At the PBEsol level, Ba4Sr2AlGaO2 (I4/mmm) (remark: doubtful: the cell and its end members may not have kept one structure) shows an energy of mixing from Ba2SrAlO and Ba2SrGaO in the P4/mmm structure of 0.204 meV/atom.